r2SCAN run on monoclinic lanthanum chromate(V) (P21/c) finished: density = 5.14 g/cm³, energy above competing phases = -9 meV/atom, cohesive energy = 5.96 eV/atom
r2SCAN run on hexagonal Os3TcY2 (P63/mmc) finished: density = 13.03 g/cm³, energy above competing phases = -10 meV/atom, cohesive energy = 6.78 eV/atom, states at Fermi level = 1.07 per eV per atom
BEEF-vdW run on hexagonal SrNaSb (P-62m) finished: density = 3.91 g/cm³
r2SCAN+rVV10 run on orthorhombic diamminenickel(II) chloride (Imm2) finished: density = 2.08 g/cm³, cohesive energy = 3.46 eV/atom
PBE run on tetragonal Fe2Sr3O5Cl2 (I4/mmm) finished: density = 4.49 g/cm³, cohesive energy = 4.85 eV/atom
r2SCAN run on tetragonal W9Nb (P4/mmm) finished: density = 18.06 g/cm³, energy above competing phases = -2 meV/atom, cohesive energy = 7.84 eV/atom, states at Fermi level = 0.36 per eV per atom
r2SCAN run on AgReO4 (I41/a) finished: density = 7.13 g/cm³, energy above competing phases = -147 meV/atom, cohesive energy = 5.04 eV/atom; vs measured: density 6.96 g/cm³
PBE run on hexagonal Sc7As3 (P63mc) finished: density = 4.25 g/cm³, energy above competing phases = 13 meV/atom, cohesive energy = 4.66 eV/atom, states at Fermi level = 0.86 per eV per atom; vs measured: Sc7As3 (tetragonal, I4/mcm): density 4.31 g/cm³ (X-ray density, X-ray diffraction)
r2SCAN run on NaCr2O4 (Fd-3m) finished: density = 4.16 g/cm³, energy above competing phases = 95 meV/atom, cohesive energy = 4.96 eV/atom, states at Fermi level = 0.63 per eV per atom
r2SCAN run on trigonal Sr2KPCl2 (P-3m1) finished: density = 2.88 g/cm³, cohesive energy = 3.78 eV/atom
r2SCAN run on tetragonal FeRb3O5 (I4/mcm) finished: density = 3.81 g/cm³, cohesive energy = 3.74 eV/atom
PBE run on NaTl-type lithium aluminide finished: density = 1.76 g/cm³, energy above competing phases = -8 meV/atom, cohesive energy = 2.70 eV/atom, states at Fermi level = 0.21 per eV per atom; vs measured: density 1.725 g/cm³ (δ, cubic)